Calculated properties

According to HSE06 on r²SCAN+rVV10 geometries, a free-standing (010) film of 6 cation layers cut from monoclinic (P21/c) HfO2 (with 2 H2O taken up on each face per 26 Å² cell) (remark: this method missed its lab check; sensitive to the arrangement of H; the k-mesh can miss a band edge) has a depth of the bulk valence band maximum below the average of the two surface vacuum levels of 6.69 eV.
According to one-shot HSE06 on r²SCAN+rVV10 orbitals and geometries, an isolated slab with 2 metal-atom layers built from bulk ferroelectric Pca21 ZrO₂ in the (001) orientation (pristine surfaces, polar along [001], lateral lattice parameters relaxed, initial cell areas, faces identified by the initial polarization) (remark: not checked against measurements; the film left that phase as it relaxed, and what it became depends on the search; the k-mesh can miss a band edge) has an IE (positive polar face) of 9.37 eV, an ionisation energy at the polarisation's negative face of 9.37 eV, an electron affinity χ of the positively poled surface of 3.03 eV, an electron affinity (EA) on the face with negative polarisation charge of 3.03 eV and a calculated Eg (counting any surface states) of 6.34 eV.
According to HSE06 on r²SCAN+rVV10 geometries, an isolated slab with 5 metal-atom layers built from bulk ferroelectric Pca21 Hf₀.₅Zr₀.₅O₂ in the (001) orientation (polar axis along c, alternating Hf and Zr planes, clean surfaces labeled by the as-cut polarization) (remark: not checked against measurements; the film left that phase as it relaxed, and what it became depends on the search; the k-mesh can miss a band edge) has an IE (positive polar face) of 8.09 eV, an ionisation energy at the polarisation's negative face of 8.05 eV, an electron affinity χ of the positively poled surface of 2.90 eV, an electron affinity (EA) on the face with negative polarisation charge of 2.86 eV and a calculated Eg (counting any surface states) of 5.18 eV.